[rev-vdW-DF2//r2SCAN+rVV10] (0001) surface of α-Al2O3, hydroxylated with 15.3 bridging OH per nm², reaction O-H* + Sn(tBu)(NMe2)3 → O-Sn(tBu)(NMe2)2* + HNMe2 (first ligand exchange), 1.37 nm² cell (remark: r2SCAN+rVV10 missed its lab check on barriers; a lower path may exist; includes a rearrangement after desorption): overall energy barrier including desorption (largest rise from any state to a subsequent one) = 0.82 eV